Calculations on NaNi4P3 (#123) with DFT (r2SCAN) yield a shear modulus μ of 68 GPa and a modulus of elasticity of 177 GPa.
Calculations on KNa4BiO5 (C2/m) with r²SCAN+rVV10 yield a shear modulus μ of 31 GPa and a modulus of elasticity of 75 GPa.
With DFT (r2SCAN), we obtain for Pd2Pt4Cu3Zn3 (#123) (spin polarisation off) a shear modulus μ of 40 GPa and a modulus of elasticity of 113 GPa.
With DFT-PBE, we obtain for La2Ir3Si2 (Amm2) a shear modulus μ of 42.8 GPa.
Calculations on Ti5Nb4Ga (#166) with DFT-PBE yield a shear modulus μ of 27 GPa and a modulus of elasticity of 77 GPa.
With DFT-PBE, we obtain for Fe2NiP6 (#58) a shear modulus μ of 123 GPa and a modulus of elasticity of 296 GPa.
With DFT-PBE, we obtain for TiRh (P4/mmm) a shear modulus μ of 50 GPa and a modulus of elasticity of 138 GPa.
Calculations on TlBiF6 (#31) with DFT (r2SCAN) yield a shear modulus μ of 37 GPa and a modulus of elasticity of 96 GPa.
With DFT (r2SCAN), we obtain for ScReOs2B2 (#189) a shear modulus μ of 164.1 GPa and a modulus of elasticity of 417 GPa.
With DFT (r2SCAN), we obtain for LaCuS2 (#14) a shear modulus μ of 39 GPa and a modulus of elasticity of 98 GPa.
Calculations on RhSn2 (Cmce) with DFT (r2SCAN) yield a shear modulus μ of 53 GPa and a modulus of elasticity of 138 GPa.
Calculations on Pb2TeSe (#166) with r²SCAN+rVV10 yield a shear modulus μ of 29 GPa and a modulus of elasticity of 72 GPa.